O2 interstitial in amorphous Ga2O3, void-adjacent site where it sits as triplet O2 in charge state 0, neither O bonded to a metal | DD-PBE0 (remark: a learned potential made the glass; not checked against measurements, and a related check on crystals missed; one site in one model) | transition level below conduction band (0/-2): 1.65 eV | transition level below conduction band (0/-1): 1.64 eV | transition level below conduction band (-1/-2): 1.66 eV
an O vacancy near the interface of orthorhombic Hf0.5Zr0.5O2(100) on amorphous SiO2, 0.7 Å into the orthorhombic Hf0.5Zr0.5O2 from interface 1, total charge +2, reaction: H in the O vacancy + H on a nearby anion → the vacancy + H2 | r2SCAN + harmonic transition-state theory (remark: one path at one site in one model; only H's modes are counted; no tunnelling; not checked against measurements) | kinetic isotope effect on the forward rate, hydrogen over deuterium (at 125 °C): 3.1 | kinetic isotope effect on the forward rate, hydrogen over deuterium (at 400 °C): 2.2 | kinetic isotope effect on the reverse rate, hydrogen over deuterium (at 125 °C): 2.4 | kinetic isotope effect on the reverse rate, hydrogen over deuterium (at 400 °C): 2.1